{"compound": "Fe3Co3Si4", "space_group": "C2/m", "method": "DFT-r2SCAN", "largest atomic magnetic moment [Bohr magnetons]": 2.90, "μ_0M [T]": 0.78, "absolute value of the spin polarization at E_F [%]": 87, "min(E_non-FM) − E_FM [meV per magnetic atom]": 39}
{"compound": "LiFeF4", "space_group": "Pnc2", "method": "r2SCAN+U", "largest atomic magnetic moment [Bohr magnetons]": 4.03, "μ_0M [T]": 0.00, "min(E_non-FM) − E_FM [meV per magnetic atom]": -53}
{"compound": "Li3Ni2O5", "space_group": "C2", "method": "r2SCAN+U", "remark": "the magnetic order is undecided", "largest atomic magnetic moment [Bohr magnetons]": 1.64, "μ_0M [T]": 0.14, "min(E_non-FM) − E_FM [meV per magnetic atom]": 0.0}
{"compound": "Cr3ZnC", "space_group": "R-3m", "method": "DFT-r2SCAN", "largest atomic magnetic moment [Bohr magnetons]": 2.23, "μ_0M [T]": 0.00, "absolute value of the spin polarization at E_F [%]": 0.0, "min(E_non-FM) − E_FM [meV per magnetic atom]": -118.1}
{"compound": "Na3Cr4O8", "space_group": "C2/m", "method": "DFT-r2SCAN", "remark": "the magnetic order is undecided", "largest atomic magnetic moment [Bohr magnetons]": 2.31, "μ_0M [T]": 0.80, "absolute value of the spin polarization at E_F [%]": 100, "min(E_non-FM) − E_FM [meV per magnetic atom]": 0.0}
{"compound": "IrOF4", "space_group": "I4/m", "method": "r2SCAN+rVV10", "largest atomic magnetic moment [Bohr magnetons]": 0.84, "μ_0M [T]": 0.00, "min(E_non-FM) − E_FM [meV per magnetic atom]": -110}
{"compound": "Li4Mn3CrO8", "space_group": "R-3m", "method": "r2SCAN+rVV10", "largest atomic magnetic moment [Bohr magnetons]": 3.29, "μ_0M [T]": 0.74, "min(E_non-FM) − E_FM [meV per magnetic atom]": -65}
{"compound": "LiCo2CrS4", "space_group": "R-3m", "method": "DFT-r2SCAN", "largest atomic magnetic moment [Bohr magnetons]": 2.72, "μ_0M [T]": 0.00, "min(E_non-FM) − E_FM [meV per magnetic atom]": -91.5}
{"compound": "sodium hexafluoroferrate", "space_group": "R-3", "method": "r2SCAN+U", "largest atomic magnetic moment [Bohr magnetons]": 4.10, "μ_0M [T]": 0.00, "min(E_non-FM) − E_FM [meV per magnetic atom]": -1}
{"compound": "Cs7Co5I21", "space_group": "F-43m", "method": "r2SCAN+rVV10", "remark": "the magnetic order is undecided", "largest atomic magnetic moment [Bohr magnetons]": 2.50, "μ_0M [T]": 0.03, "min(E_non-FM) − E_FM [meV per magnetic atom]": 0.0}
{"compound": "U11N9", "space_group": "C2/m", "method": "DFT-r2SCAN", "largest atomic magnetic moment [Bohr magnetons]": 1.57, "μ_0M [T]": 0.00, "absolute value of the spin polarization at E_F [%]": 0.0, "min(E_non-FM) − E_FM [meV per magnetic atom]": -7}
{"compound": "NaUF6", "space_group": "Fm-3m", "method": "DFT-r2SCAN", "remark": "the magnetic order is undecided", "largest atomic magnetic moment [Bohr magnetons]": 0.87, "μ_0M [T]": 0.07, "min(E_non-FM) − E_FM [meV per magnetic atom]": 0.0}
{"compound": "half-Heusler CoMnTe", "method": "DFT-r2SCAN", "largest atomic magnetic moment [Bohr magnetons]": 3.75, "μ_0M [T]": 0.93, "absolute value of the spin polarization at E_F [%]": 100, "min(E_non-FM) − E_FM [meV per magnetic atom]": 34.4}
{"compound": "CrTiSiO5", "space_group": "P-1", "method": "r2SCAN+U", "remark": "the magnetic order is undecided", "largest atomic magnetic moment [Bohr magnetons]": 2.43, "μ_0M [T]": 0.00, "min(E_non-FM) − E_FM [meV per magnetic atom]": -19}
{"compound": "CaRu2Si", "space_group": "R-3m", "method": "DFT-r2SCAN", "largest atomic magnetic moment [Bohr magnetons]": 0.71, "μ_0M [T]": 0.00, "absolute value of the spin polarization at E_F [%]": 0.0, "min(E_non-FM) − E_FM [meV per magnetic atom]": -10}
{"compound": "CoMnF6", "space_group": "C2", "method": "r2SCAN+U", "largest atomic magnetic moment [Bohr magnetons]": 3.25, "μ_0M [T]": 0.00, "min(E_non-FM) − E_FM [meV per magnetic atom]": -81}